Calculated properties

NaMnVO4 (Pnma) was studied in r2SCAN+U, where its net spin moment equals 0.00 μ_B/atom.
Within HSE06, PbBiSe2Br (C2/m) is found to have a net spin moment of 0.00 μ_B/atom.
Within HSE06, tetragonal RbInTe2 (rubidium indium telluride) (I4/mcm) is found to have a net spin moment of 0.00 μ_B/atom.
monoclinic Mg2GeSiN4 (Pc) was studied in r2SCAN+rVV10, where its net spin moment equals 0.00 μ_B/atom.
cubic V-Fe-Co-Ga compound VFeCoGa (F-43m) was studied in r²SCAN, where its net spin moment equals 0.00 μ_B/atom.
Within r²SCAN, double perovskite Ba2NiMoO6 is found to have a net spin moment of 0.00 μ_B/atom.
Within r²SCAN, NiRh3Zn4 (P4/mmm) is found to have a net spin moment of 0.00 μ_B/atom.
Within r²SCAN, cubic Ni6AlGe (nickel aluminum germanide) (Fm-3m) is found to have a net spin moment of 0.15 μ_B/atom.
Within r2SCAN+rVV10, monoclinic Ba11Cd6Sb12 (barium cadmium antimonide) (C2/m) is found to have a net spin moment of 0.00 μ_B/atom.
tetragonal Mg-In compound MgIn (P4/mmm) was studied in r²SCAN, where its net spin moment equals 0.00 μ_B/atom.
Within HSE06, orthorhombic PtGeSe (Pca21) is found to have a net spin moment of 0.00 μ_B/atom.
Within r2SCAN+rVV10, hexagonal Na2OsO4 (sodium osmium oxide) (P-62m) is found to have a net spin moment of 0.00 μ_B/atom.